Computed values

| crystal | space group | system | theory | ΔEf [eV per atom] |
|---|---|---|---|---|
| AgTaSb2Te6 | P-1 | - | r²SCAN+rVV10 | -0.2 |
| orthorhombic Zr2FePt | Pmma | - | r2SCAN | -0.6 |
| monoclinic RhNbF8 | C2/c | - | r²SCAN+rVV10 | -2.7 |
| orthorhombic ZnSnSiO5 | Pnnm | - | r²SCAN+rVV10 | -2.2 |
| ScTi3Mn8 | Cm | - | r2SCAN | -0.1 |
| monoclinic GaNbO2F4 | Pc | ISPIN = 1 | r²SCAN+U+rVV10 | -3.0 |
| tetragonal GaRuO4 | P-42_1m | - | SCAN | -1.5 |
| hexagonal Mn3RhH | P6_3/mmc | - | r2SCAN | -0.2 |